- Al4Co5Ge (space group P4/mmm, tetragonal), +0.5% uniaxial strain along [001]: MACE-MPA-0 (machine-learned potential) lowest optical phonon at the zone centre (negative if imaginary) 92.40 cm⁻¹
- TaAu (space group P4/nmm), on the lattice of TaPt: DFT-r2SCAN lowest optical phonon at the zone centre (negative if imaginary) 98.47 cm⁻¹
- Cu2InLaO4 (space group P-3m1, trigonal): DFT-HSE06 lowest optical phonon at the zone centre (negative if imaginary) 33.00 cm⁻¹
- AgMgZn2 (space group I-4m2, tetragonal): PET-OMat-S (machine-learned potential) lowest optical phonon at the zone centre (negative if imaginary) 100.8 cm⁻¹
- CsRb2KH4 (space group P4/mmm), -4.5% biaxial strain in the (001) plane, other dimensions held: PET-OMat-S (machine-learned potential) lowest optical phonon at the zone centre (negative if imaginary) 33.61 cm⁻¹
- ordered In0.5Ga0.5As (space group Cm, monoclinic), -0.75% biaxial strain in the (001) plane: DFT-r2SCAN lowest optical phonon at the zone centre (negative if imaginary) 42.22 cm⁻¹
- Zr3C2 (space group P-3m1), -0.75% biaxial strain in the (11-20) plane: DFT-PBEsol lowest optical phonon at the zone centre (negative if imaginary) 126.0 cm⁻¹
- IrMoNiW (space group Pmmm, orthorhombic): DFT-HSE06 lowest optical phonon at the zone centre (negative if imaginary) 132.9 cm⁻¹